Computed values

free-standing rutile (P42/mnm) TiO₂(100) slab with 6 cation layers, 2×2 cell, with 1 × (O replaced by 2 F) on each face per 54 Å² cell / r2SCAN+rVV10 (remark: not checked against measurements) / σ_surf along the 5.90 Å cell vector (tension-positive convention) 1.26 N/m / surface stress τ transverse to the 5.90 Å unit-cell edge (τ > 0 tensile) -0.21 N/m / shear surface stress abs(f12) (axis 1 along the 5.90 Å lattice vector) 0.01 N/m